Formula & Symmetry & Case & Functional & Result \\
\hline
HgPtSr2 & R3m, #160 & - & GGA-PBEsol & volume per atom 34.8 Å³ per atom \\
YbNiAs & P-62m & at 6 GPa & r²SCAN & a 6.359 Å; c-axis length 4.117 Å; mass density 10.60 g/cm3; average nearest-neighbor distance 2.594 Å; average of the 12 shortest interatomic distances from the Ni site 2.805 Å \\
MnCr2Co3 & C2/m & - & HSE & lowest Γ-point phonon frequency excluding acoustic modes (imaginary reported as negative) 180.0 cm⁻¹ \\
Ca2CoPdZn & Imm2 & on the lattice of Ca2IrPdZn & vdW-DF2 & magnetization M 0.04 μB per atom \\
BaMoBiO6 & P312 & - & MN12-L & average DOS within approximately ±0.2 eV of the Fermi level 0.288 states/eV per atom \\
AuP3O8 & C2/m, #12 & - & r²SCAN & formation energy from the elements -1.87 eV/atom \\
HfGeSi4N8 & Pm, #6 & - & WC & effective mass of electrons 0.82 m₀ \\
Cd2BeTe2Se & Cm, #8 & - & mBEEF & orientationally averaged effective hole mass (harmonic average) 0.308 m₀ \\